{"compound": "Li2PbGeS4", "space_group": "I-42m", "method": "HSE06", "ε_∞": 6.43, "refractive index (RI)": 2.54, "refractive index anisotropy (Δn)": 0.014, "normal-incidence reflectivity from ε_∞": 0.189, "electronic polarisability [Å³ per formula unit]": 25.8}
{"compound": "MgMn2Ge4O12", "space_group": "C2", "method": "HSE06", "ε_∞": 3.54, "refractive index (RI)": 1.88, "refractive index anisotropy (Δn)": 0.129, "normal-incidence reflectivity from ε_∞": 0.094, "electronic polarisability [Å³ per formula unit]": 24.9}
{"compound": "Aurivillius-phase PbBi2Nb2O9", "space_group": "Cmc21", "method": "HSE06", "ε_∞": 5.46, "refractive index (RI)": 2.34, "refractive index anisotropy (Δn)": 0.054, "normal-incidence reflectivity from ε_∞": 0.161, "electronic polarisability [Å³ per formula unit]": 28.2}
{"compound": "CrMoF6", "space_group": "R-3", "method": "HSE06", "ε_∞": 2.63, "refractive index (RI)": 1.62, "refractive index anisotropy (Δn)": 0.034, "normal-incidence reflectivity from ε_∞": 0.056, "electronic polarisability [Å³ per formula unit]": 8.64}
{"compound": "Ag2Te2O7", "space_group": "Imma", "method": "HSE06", "ε_∞": 4.93, "refractive index (RI)": 2.22, "refractive index anisotropy (Δn)": 0.216, "normal-incidence reflectivity from ε_∞": 0.144, "electronic polarisability [Å³ per formula unit]": 19.2}
{"compound": "PbRe2O8", "space_group": "P31m", "method": "HSE06", "ε_∞": 3.51, "refractive index (RI)": 1.87, "refractive index anisotropy (Δn)": 0.096, "normal-incidence reflectivity from ε_∞": 0.092, "electronic polarisability [Å³ per formula unit]": 18.9}
{"compound": "CdZnSeS", "space_group": "R3m", "method": "HSE06", "ε_∞": 5.71, "refractive index (RI)": 2.39, "refractive index anisotropy (Δn)": 0.033, "normal-incidence reflectivity from ε_∞": 0.168, "electronic polarisability [Å³ per formula unit]": 14.0}
{"compound": "GaCr(BO3)2", "space_group": "R-3", "method": "r²SCAN+U and HSE06", "ε_∞": 3.70, "ionic contribution to the dielectric constant": 5.12, "refractive index (RI)": 1.92, "refractive index anisotropy (Δn)": 0.101, "normal-incidence reflectivity from ε_∞": 0.100, "electronic polarisability [Å³ per formula unit]": 9.75}
{"compound": "AgSiBO4", "space_group": "I-4", "method": "r2SCAN", "ε_∞": 3.02, "ionic contribution to the dielectric constant": 3.54, "refractive index (RI)": 1.74, "refractive index anisotropy (Δn)": 0.016, "normal-incidence reflectivity from ε_∞": 0.073, "electronic polarisability [Å³ per formula unit]": 7.54}
{"compound": "Sc2HfVO6", "space_group": "R3", "method": "r²SCAN+U and HSE06", "ε_∞": 4.38, "ionic contribution to the dielectric constant": 10.8, "refractive index (RI)": 2.09, "refractive index anisotropy (Δn)": 0.050, "normal-incidence reflectivity from ε_∞": 0.125, "electronic polarisability [Å³ per formula unit]": 14.9}
{"compound": "K3Nd(PO4)2", "space_group": "P21/m", "method": "HSE06", "ε_∞": 2.64, "refractive index (RI)": 1.62, "refractive index anisotropy (Δn)": 0.040, "normal-incidence reflectivity from ε_∞": 0.057, "electronic polarisability [Å³ per formula unit]": 16.9}
{"compound": "Ca2ZrTiO6", "space_group": "P21/c", "method": "HSE06", "ε_∞": 4.46, "refractive index (RI)": 2.11, "refractive index anisotropy (Δn)": 0.012, "normal-incidence reflectivity from ε_∞": 0.128, "electronic polarisability [Å³ per formula unit]": 15.4}